DFT results

TiCl₄ on clean NiO(100), intact molecule, surface coverage 0.73 nm^-2 / r²SCAN+rVV10 (remark: not checked against measurements; no Hubbard U) / ΔE_ads (negative means binding) -2.83 eV
H₂ on the 2×1 reconstructed Ge(100) surface terminated by one H per dimer atom, intact molecule, surface coverage 0.78 nm^-2 / ωB97M-V//r²SCAN+rVV10 (remark: not checked against measurements) / ΔE_ads (negative means binding) -0.09 eV
SiI3N(C(CH3)(NCH3))(CH3) adsorbed on Si-terminated MnP-type RhSi(011) (axes b < a < c) / optB88-vdW//rev-vdW-DF2 (remark: the same calculation in rev-vdW-DF2 missed its lab check; a lower, chelated state may have been missed) / binding energy to the surface (negative if bound) -1.65 eV / formation energy, gas references CH₄, NH₃, SiH₄, HI and H₂ 0.05 eV
AlMe2Cl adsorbed on hydroxylated monoclinic HfO2(-111), with 2.3 terminal OH and 2.3 bridging OH per nm², coverage 0.76 per nm², intact / ωB97M-V//r²SCAN+rVV10 (remark: not checked against measurements; counts from the monomer, though the vapour can be largely dimers) / ΔE_ads (negative means binding) -2.46 eV
Ir(EtCp)(cod) adsorbed on Ir(111) precovered with 3.7 NH per nm², 1.61 nm² cell, cod: 1,5-cyclooctadiene / optB88-vdW//rev-vdW-DF2 (remark: the same calculation in rev-vdW-DF2 missed its lab check on clean surfaces; the search may have missed a lower arrangement of the layer) / binding energy to the surface (negative if bound) -1.36 eV
atomic Cl adsorbed on bare amorphous InGaZnO4, coverage 0.86 per nm² / HSE06-D3//r²SCAN+rVV10 (remark: not checked against measurements; the gap nearly closes, so it's sensitive to the cell and method; one small patch, and a learned potential made the glass) / ΔE_ads (negative means binding) -1.41 eV / adsorption energy with respect to 1/2 Cl₂(g) -0.09 eV
C₂H₄/α-Al₂O₃(0001) adsorption system, fluorinated surface with 15.3 bridging fluorine atoms/nm², intact molecule, surface coverage 0.73 nm^-2 / RPBE-D3//r²SCAN+rVV10 (remark: not checked against measurements) / ΔE_ads (negative means binding) -0.18 eV
ClF₃ on amorphous SiO₂ with 4.1 Si-CH₃ groups/nm², intact molecule, surface coverage 0.69 nm^-2 / rev-vdW-DF2//r²SCAN+rVV10 (remark: not checked against measurements; one small patch, and a learned potential made the glass; at best metastable, as a reacted form is lower in r2SCAN+rVV10) / ΔE_ads (negative means binding) -0.48 eV
SiH2(NEt2)2 adsorbed on bare W(110), coverage 0.67 per nm², intact / vdW-DF2 (remark: the same calculation in r2SCAN+rVV10 missed its lab check; at best metastable, as a reacted form is lower in r2SCAN+rVV10) / ΔE_ads (negative means binding) -2.01 eV
Mo(CO)₆ on NH-precovered Mo(110) (4.6 NH/nm²), simulation cell of 1.75 nm² in the surface plane / rev-vdW-DF2 (remark: this method missed its lab check on clean surfaces) / binding energy to the surface (negative if bound) -4.55 eV / ΔE_ads relative to the clean surface (positive = weaker adsorption) 0.14 eV
CH₃OH adsorbed on the Al-terminated Al₃Ti(110) surface / optB88-vdW//rev-vdW-DF2 (remark: the same calculation in rev-vdW-DF2 missed its lab check) / binding energy to the surface (negative if bound) -0.71 eV / formation energy relative to CH₄(g), H₂O(g) and H₂(g) 0.44 eV
SiH₂Cl₂* on rutile SnO₂(110) fluorinated with 4.7 on-top and 4.7 bridging F per nm², intact molecule, surface coverage 0.78 nm^-2 / rev-vdW-DF2//r²SCAN+rVV10 (remark: not checked against measurements; depends on the slab's thickness; at best metastable, as a reacted form is lower in r2SCAN+rVV10) / ΔE_ads (negative means binding) -0.30 eV